compound & space group & system & theory & remark & ¹⁴N principal hyperfine coupling constant (smallest in magnitude) [MHz] & nitrogen-14 hyperfine interaction tensor eigenvalue with the middle absolute value [MHz] & largest-magnitude principal value of the ¹⁴N hyperfine tensor [MHz] & core contribution to A_iso(¹⁴N) [MHz] \\
\hline
c-boron nitride & - & Co incorporated on the B sublattice, charge -1, spin 3/2, about Td symmetry, nucleus: N with 4 B at 1.54 to 1.57 Å, 3.98 Å from the atom with the most spin, mean of 12 alike & hybrid DFT (HSE06) & - & 0.85 & 0.87 & 1.44 & -0.10 \\
w-aluminium nitride & - & complex of Li incorporated on the Al sublattice and Zn incorporated on the Al sublattice, charge -1, spin 1, about Cs symmetry, nucleus: N with 3 Al at 1.90 to 1.91 Å and 1 Li at 2.23 Å, with the most spin & hybrid DFT (HSE06) & - & -7.53 & -7.63 & 45.8 & -17.5 \\
wurtzite GaN & P63mc & Sn on Ga's site next to interstitial H, charge +1, spin 1/2, about Cs symmetry, nucleus: N with 1 H at 1.03 Å and 3 Ga at 1.97 Å, 2.54 Å from the atom with the most spin & hybrid DFT (HSE06) & this charge is never the stable one & 108 & 108 & 113 & 0.49 \\